DFT results

Formula & Space group & Case & Functional & Remark & Result \\
\hline
gas-phase ligand exchange Nb((CH3)3CN)(N(CH3)2)3 + SiH2I2 → Nb((CH3)3CN)(N(CH3)2)2I + SiH2IN(CH3)2 & - & - & ωB97X-D3(BJ) & - & change in entropy from reactants to products at 298 K and 1 bar 12.7 J/(mol K); ΣZPE(products) − ΣZPE(reactants) 4.4 kJ/mol \\
a-Ga-Zn-O (cation ratio Ga:Zn = 2:1) & - & Zn atom (neighbours O at 1.90, 1.98 and 2.04 Å; H at 1.72 Å; nearest metal Ga at 2.91 Å; 1.72 Å from the defect) at interstitial H (charge -1; as H on metal; nearest metals Zn at 1.7 Å, Zn at 1.7 Å, Ga at 2.5 Å, Ga at 3.1 Å and Ga at 3.3 Å) & r²SCAN & not checked against measurements; a learned potential made the glass; usually not the lowest form at this charge; includes a lasting rearrangement of the glass; without the cell's charged background, about 0.2 eV higher per unit of positive charge; with the core hole its sign may differ & initial-state ΔBE(Zn 1s) vs. the Zn mean in the defect-free film 0.40 eV; change in the atom's initial-state Zn 1s binding energy on introducing the defect 0.25 eV \\
α-quartz SiO2 & P3221 & Zr on Si's site next to interstitial Cu, charge 0, spin 1/2, about C1 symmetry, nucleus: Cu with 3 O at 2.13 to 2.44 Å and 1 Zr at 2.61 Å, part of the defect and with the most spin & DD-PBE0 on HSE06 geometries & transition-metal guests' couplings missed their lab check; this charge is never the stable one; the orbital term is left out, and may be large & ⁶³Cu anisotropic hyperfine constant b (A∥ = a + 2b) 32.4 MHz \\
monoclinic hafnium(IV) oxide & P2$_{1}$/c & (In$_{\mathrm{Hf}}$–Li$_{\mathrm{i}}$) defect complex, charge +1, spin 1/2, about C1 symmetry, nucleus: Hf with 7 O at 2.07 to 2.19 Å, 2.16 Å from the atom with the most spin & PBEsol on HSE06 geometries & the isotropic part lacks core polarization & isotropic hyperfine coupling constant of ¹⁷⁷Hf -14.8 MHz; dipolar ¹⁷⁷Hf hyperfine coupling constant T (A∥ = a$_{iso}$ + 2T) -0.36 MHz \\
SiO$_{2}$/Si(001) & - & Si dangling bond (backed by three Si, a centre of the Pb family) near the interface, 0.9 Å into the Si from interface 1, total charge 0, reaction: Si-H + HF → Si-F + H2 & RPBE + transition-state theory with a kT/h prefactor & one path at one site in one model; not checked against measurements & common logarithm of the forward rate coefficient in s⁻¹, with zero-point correction, at 125 °C -1.2; common logarithm of the forward rate coefficient in s⁻¹, with zero-point correction, at 400 °C 4.8; zero-point-corrected log10 of the reverse reaction rate in s⁻¹ at 125 °C -14.1; zero-point-corrected log10 of the reverse reaction rate in s⁻¹ at 400 °C -2.8 \\
monoclinic (P21/c) Hf0.5Zr0.5O2 with Al on 3.12% of the cation sites and H on 1.56% of the anion sites & - & stress-free, one quasi-random Zr16Hf15AlO63H cell & GGA-PBEsol & - & direction-averaged clamped-strain static permittivity 19.0; lowest principal static dielectric constant at constant strain 15.6; intermediate principal component of the static permittivity tensor (clamped) 19.8; greatest principal value of the static relative permittivity tensor at zero strain change 21.5 \\
NiSi2 & Fm-3m & Ga migration by the vacancy mechanism, on Si's site, paired with a vacancy of Si & optB86b-vdW on r²SCAN geometries & not checked against measurements & impurity–vacancy binding energy (positive if attractive) -0.08 eV \\
non-crystalline In–Ga–Zn oxide with [In]:[Ga]:[Zn] = 2:1:2 & - & O atom (bonded to 1 In, 1 Ga and 2 Zn; 3.78 Å from the defect) at an O vacancy with one H 2.2 Å away (charge -1; as H on metal; the missing O was bonded to 2 In and 1 Zn; the metals nearest to the vacant site are Zn at 1.7 Å, In at 2.0 Å, In at 2.4 Å, Zn at 2.9 Å and Ga at 3.5 Å) & LAK on r²SCAN geometries & such values missed their lab check; a learned potential made the glass; metals trap two of the electrons, and in HSE06 such forms are almost never as stable as charge +1 & NQCC C_Q for ¹⁷O -3.02 MHz \\
perovskite BaTiO$_{3}$:Cd (1 Cd_Ba per 8 f.u.) & - & stress-free, space group Amm2, pseudocubic axes a ≤ b ≤ c & DFT-LDA & the same calculation in PBEsol on the r2SCAN+rVV10 structure missed its lab check; functionals give different space groups; one mode may be slightly unstable & aa component of the electronic dielectric tensor 6.60; b-axis optical permittivity 6.17; optical permittivity ε$_{∞}$ along c 6.17 \\
non-crystalline In–Ga–Zn oxide with [In]:[Ga]:[Zn] = 2:1:3 & - & Ga atom (bonded to 4 O at 1.86 to 1.88 Å), undefected host, quenched structure no. 6 & r²SCAN with semicore states & such values missed their lab check; a learned potential made the glass & ⁷¹Ga C_Q 11.2 MHz \\
AlCl3* on RuAl(100) (Al-terminated) with 13.0 F per nm² pre-adsorbed & - & in-plane cell area 1.07 nm² & rev-vdW-DF2 & the surface itself rearranges; the layer rearranges into a higher form than its reference, and a lower one may exist & net atoms-in-molecules (AIM) charge of the adsorbate 0.05 e; ΔΦ (after minus before adsorption) -0.45 eV; ω$_{max}$ of the adsorbate (harmonic) 595 1/cm \\
AlH(CH$_{3}$)$_{2}$* → Al(CH$_{3}$)$_{2}$* + H* on Al/Ni-terminated NiAl(110) with 3.7 Cp/nm² preadsorbed & - & lateral cell area: 1.64 nm² & r²SCAN+rVV10//rev-vdW-DF2 & the same calculation in rev-vdW-DF2 missed its lab check on clean surfaces' barriers; the layer rearranges into a higher form than its reference, and a lower one may exist; the clean surface's cell may differ in width & transition-state destabilization relative to the clean surface, both energies referenced to the gas (positive = less stable) 0.93 eV \\
MoBr$_{4}$ adsorbed on Mo(110) already carrying 10.7 CO adsorbates per square nanometre & - & lateral cell area: 1.12 nm² & rev-vdW-DF2 & it may split as it lands; a ligand has nearly left the adsorbed molecule & net atoms-in-molecules (AIM) charge of the adsorbate 0.64 e; ΔΦ (after minus before adsorption) -0.76 eV; ω$_{max}$ of the adsorbate (harmonic) 318 1/cm \\
a-In-Ga-O (cation ratio In:Ga = 2:1) & - & O atom (bonded to 2 In and 1 Ga; 3.93 Å from the defect) at interstitial H (charge -1; as a hydroxyl; nearest metals In at 2.1 Å, In at 2.4 Å, In at 2.4 Å, In at 2.7 Å and In at 2.8 Å) & HSE06 on r²SCAN geometries & such values missed their lab check; a learned potential made the glass; the structure isn't a minimum in HSE06; it may ionize in a larger cell; metals trap two of the electrons, and in HSE06 such forms are almost never as stable as charge +1 & NQCC C_Q for ¹⁷O 4.53 MHz \\
BN & F-43m & C on B's site, net spin 0 μB at charge +1 and 1 μB at charge 0 & DD-r²SCAN & one charge is never the lowest (negative U) & (+/0) thermodynamic transition level above the valence band edge 5.58 eV; donor ionization energy (+/0) 1.10 eV \\
H-terminated Ge(111) (one H per surface Ge atom) & - & etch step Br2(g) → Br (on a further Ge) + Br (on the site's own Ge), with the surface's Ge-Ge and Ge-Ge (the named bond) parted, and Ge-H formed (the first reaction of Br2 near the Ge-Ge back bond of (*Ge)3GeH), 1.25 nm² slab model & HSE06-D3(BJ)//r²SCAN+rVV10 & its k-points omit Γ, so the gap may be too wide & calculated electronic band gap of the thin slab prior to the step, with surface states included 1.82 eV; E$_{HOMO}$ − E$_{vac}$ of the slab before reaction -4.86 eV; lowest unoccupied orbital energy of the initial slab on the absolute vacuum scale -3.04 eV; calculated E$_{g}$ of the thin slab at the TS, surface states included 1.00 eV; calculated HOMO–LUMO gap of the thin slab with the reaction products adsorbed, including surface states 1.35 eV \\
O vacancy close to the o-HfO$_{2}$(100)/a-Al$_{2}$O$_{3}$ heterointerface & - & 0.1 Å deep in the a-Al$_{2}$O$_{3}$ layer measured from interface 2, bonded to 2 Al and 2 Hf & TASK & one site in one model; the same calculation in HSE06 missed its lab check & effective U for charge state 0 1.07 eV; effective U for charge state -1 0.41 eV \\
gas-phase reaction MoO2Br2 + Si(NH2)3 → MoOBr2 + Si(O)(NH2)3 & - & second reactant: a molecular model of a K centre, which is a threefold Si with an unpaired electron; surface modeled: silicon nitride & ωB97X-D3(BJ) & - & q_Mo (Hirshfeld, product 1) 0.67 e; Si-O distance (new bond, second product) 1.67 angstrom; Mayer bond order of the second product's new silicon–oxygen bond 1.16; Hirshfeld charge on Si in the second product 0.47 e \\
surface SiH$_{3}$CH$_{3}$ splitting into CH$_{3}$ and SiH$_{3}$, all adsorbed, on Co/Si-terminated CoSi(100) precovered with 3.4 CH$_{2}$CHCH$_{2}$ per nm² & - & lateral cell area: 1.17 nm² & harmonic transition-state theory on optB88-vdW//rev-vdW-DF2 & the same calculation in rev-vdW-DF2 missed its lab check on clean surfaces' barriers; the layer rearranges into a higher form than its reference, and a lower one may exist & 200 °C forward rate constant, log10(k/s⁻¹) -0.5; 300 °C forward rate constant, log10(k/s⁻¹) 1.7; 400 °C forward rate constant, log10(k/s⁻¹) 3.2; log10 of the reverse rate constant in s⁻¹ at 300 °C, per site at unit coverages 5.3; log10 γ (reaction probability per gas-phase collision with the surface, no blocking by the layer, 300 °C) -9.6 \\
otherwise H-covered Si(110) & - & reaction Cl* + H* → HCl(g) (recombinative desorption) at two top atoms that face each other across a trough (Si-Cl and Ge-H), 1.25 nm² cell & rev-vdW-DF2//r²SCAN+rVV10 & not checked against measurements & reaction energy including product desorption 2.75 eV; surface reaction energy excluding product desorption 2.53 eV; energy of desorption of the gaseous product 0.22 eV \\
O-site N near the a-Al$_{2}$O$_{3}$/a-InGa$_{3}$Zn$_{2}$O$_{8}$ interface & - & 2.5 Å deep in the a-InGa$_{3}$Zn$_{2}$O$_{8}$ layer measured from interface 1, bonded to 2 Ga and 2 Zn & TASK & one site in one model; includes a wider rearrangement of the stack; not converged with the cell's size; an unsure charge correction; the same calculation in HSE06 missed its lab check & effective U for charge state +4 -1.89 eV; effective U for charge state +3 0.93 eV; effective U for charge state +2 0.15 eV; effective U for charge state +1 -0.87 eV \\
the reaction Rh(C2H4)2(acac)* → Rh(C2H4)(acac)* + C2H4* on Rh(111) precovered with 10.2 H per nm² & - & 1.57 nm² cell, acac: acetylacetonate & r²SCAN+rVV10//rev-vdW-DF2 & the same calculation in rev-vdW-DF2 missed its lab check on clean surfaces' barriers; DFT didn't follow the whole path; the slab's lower magnetic state isn't used & forward barrier E$_{a}$,fwd, referenced to the adsorbed reactant 0.64 eV; transition-state level on the energy profile, with the gas-phase reactant as zero -2.11 eV \\
a-In-Zn-O (cation ratio In:Zn = 1:2) & - & O atom (neighbours Zn at 1.93 Å (which has 5 O), Zn at 1.97 Å (4 O), Zn at 1.98 Å (4 O), Zn at 1.98 Å (4 O)), defect-free, melt-quenched sample 3, broadened by 1 eV, energy scale aligned to the experimental peak of ZnO & LAK with a full core hole on r²SCAN geometries & not checked against measurements; a learned potential made the glass & absolute height of the 1st of 5 peaks in the oxygen K-edge absorption spectrum 0.94 Mb; O K-edge XAS peak cross-section (peak 2 of 5) 0.92 Mb; σ$_{peak}$ (O K-edge XAS, peak 3 of 5) 0.45 Mb; O K-edge absorption cross section at the 4th of 5 peaks 0.60 Mb; O K-edge absorption cross section at the 5th of 5 peaks 0.61 Mb \\
cubic iridium & Fm$\bar{3}$m & Ir-site Mn impurity at the 60° dislocation (b = 1/2⟨110⟩), b = 1/2⟨110⟩, line direction ⟨110⟩, slip plane (111), defect spacing of 8.1 Å along the line & GGA-PBEsol & - & distance from the dislocation core center to the most stable site 1.6 angstrom \\
wolfram & Im$\bar{3}$m & ordered alloy with sulfur at a site fraction x = 1/16 on the tungsten sublattice, electrically neutral P4mm cell of W$_{15}$S, tensile test along [100], fully relaxed apart from the imposed strain & r²SCAN & the cell distorts with no load, and only one orientation of that was followed & Cauchy stress at 11.2% tensile strain 23.3 GPa; Cauchy stress at 12.5% tensile strain 23.0 GPa; Cauchy stress at 15% tensile strain 23.0 GPa; Cauchy stress at 17.5% tensile strain 23.0 GPa; Cauchy stress at 20% tensile strain 22.1 GPa \\
(Zn, W)-codoped w-GaN with Zn on 37.5% and W on 12.5% of cation sites & - & fully relaxed, single Ga$_{24}$Zn$_{18}$W$_{6}$N$_{48}$ SQS & HSE & the same calculation in r2SCAN+rVV10 missed its lab check & ε$_{xx}$^∞ (x ⊥ c) 5.95; ε∞ (E ∥ c) 6.30 \\
amorphous InGaZnO$_{4}$ with a surface OH density of 6.9 nm⁻² & - & band of the bend of OH bonded to Ga and In (mixed with the bend of NH bonded to C and Si; the lower in wavenumber of 2 such; one mode per cell) at the reacting site before the step O-H* + O-SiH2(NHtBu)* → (O)2SiH2* + tBuNH2 (earlier: SiH2(NHtBu)2 binds at O-H and loses NHtBu as tBuNH2), A$_{cell}$ = 1.2 nm² & GGA-PBEsol & not checked against measurements; one small patch, and a learned potential made the glass; rough, from few k-points & total in-plane IR intensity per cell (both components added) 95 km/mol \\
Ta4N3 & I4/mmm & interstitial In, vacancy-ordered rock-salt structure & optB86b-vdW on r²SCAN geometries & not checked against measurements & solution energy of In relative to bulk In 8.43 eV \\
cubic carborundum & F$\bar{4}$3m & He_i at the C core of the Lomer edge dislocation, Burgers vector 1/2⟨110⟩, line along ⟨110⟩, glide plane (001), core structure: 5/7 ring, one defect per 12.3 Å of line & r²SCAN & the crystal between the cell's cores is strongly sheared & d$_{min}$(He–X) in bulk, X = any neighboring atom, charge state 0 1.94 angstrom; Löwdin charge of He in the bulk, charge state 0 0.14 e; bulk defect relaxation volume (q = 0) 3.9 Å³ \\
reactant adduct in the vapor-phase ligand-exchange step WO(C$_{2}$H$_{5}$)F$_{3}$ + Zn(C$_{2}$H$_{5}$)$_{2}$ → WO(C$_{2}$H$_{5}$)$_{2}$F$_{2}$ + Zn(C$_{2}$H$_{5}$)F & - & singlet state & ωB97X-D3(BJ) & - & separation of the zinc and fluorine atoms between which the reaction forms a bond 2.55 angstrom; Mayer bond order (MBO) of the Zn–F bond created during the reaction 0.06 \\
Al diffusion along the Σ13 (510)[001] symmetric tilt grain boundary in fcc Cu & - & - & RPBE & the same calculation in r2SCAN missed its lab check & diffusion activation energy along [001], including any defect formation 0.54 eV; diffusion activation energy along [1$\bar{5}$0], including any defect formation 1.52 eV \\
charge-compensated La-doped tetragonal Hf$_{0.5}$Zr$_{0.5}$O$_{2}$ (P42/nmc) with La on 12.5% of cation sites and vacancies on 3.12% of O sites & - & epitaxially strained to the (111) plane of the polar phase at -2% biaxial strain, in its own lowest-energy orientation, single Hf$_{14}$Zr$_{14}$La$_{4}$O$_{62}$ SQS & r²SCAN & the same calculation in r2SCAN+rVV10 missed its lab check; the tetragonal cell is distorted, and is tetragonal only on average & energy relative to the antipolar Pbca film -29.6 meV per formula unit \\